First-principles data

GGA-PBEsol run on intermetallic Pt₃Pd (Pm3̄m) (remark: doubtful) finished: mean Fermi velocity = 2.931 10⁵ m/s
HSE run on intermetallic AgPdZn₂ (P4/mmm) (remark: doubtful) finished: mean Fermi velocity = 10.72 10⁵ m/s
GGA-PBEsol run on intermetallic V₂RhGa (P4/mmm) (remark: doubtful) finished: mean Fermi velocity = 3.079 10⁵ m/s
MGGAC run on intermetallic TaCu₂Al (P4/mmm), on the lattice of TaCo2Al finished: mean Fermi velocity = 6.300 10⁵ m/s
r²SCAN run on CsCl-type iron monosilicide, -2% biaxial strain in the (110) plane finished: mean Fermi velocity = 1.456 10⁵ m/s, energy relative to the unstrained cell = 13.12 meV/atom, mean in-plane stress, positive in tension = -11.02 GPa
r2SCAN+SOC run on intermetallic Sr₂IrGa (R3m) (remark: doubtful) finished: mean Fermi velocity = 3.681 10⁵ m/s
r²SCAN run on CsCl-type PdMn, +5.4% shear strain between [110] and [001] (remark: not the ground state; doubtful) finished: mean Fermi velocity = 5.608 10⁵ m/s
r²SCAN run on intermetallic BaCaAuGa (R3m), on the lattice of BaCaIrGa (remark: doubtful) finished: mean Fermi velocity = 3.106 10⁵ m/s